* underdense amorphous InGaZnO4 of density 5.24 g/cm³, In atom (bonded to 5 O; to 4 O without the defect; 3.40 Å from the defect) at an O vacancy (charge +2; the missing O was bonded to 1 In, 1 Ga and 1 Zn; nearest metals Zn at 2.2 Å, Ga at 3.0 Å, Zn at 3.4 Å, In at 3.4 Å and Zn at 3.4 Å): LAK on r²SCAN geometries (remark: such values missed their lab check, which had only other elements; a learned potential made the glass; the structure isn't a minimum in HSE06; includes a lasting rearrangement of the glass) C_Q (e²qQ/h) of ¹¹⁵In 239 MHz